compound	space group	experiment	theory	εs
Cs3PS3	No. 160	-	PBEsol	9.5
4H-SiC	-	static permittivity 9.66 (4H, 300 K)	r2SCAN	10.0
Rb2GeF2Cl4	No. 139	-	r2SCAN	6.2
Rb2YSbTe4	P2/m	-	PBEsol	22.3